Calculated properties

DFT-HSE06 predicts that orthorhombic NbVRh2Pt2Zn2 in C222 has an alloy formation enthalpy from the I-4m2 parent compounds NbRhPtZn and VRhPtZn of -8.316 meV/atom, a ν_VRH of 0.315, an isotropic aggregate V_P of 5.169 km/s, a polycrystalline shear wave velocity of 2.687 km/s and a Debye temperature derived from elastic moduli of 368.1 K.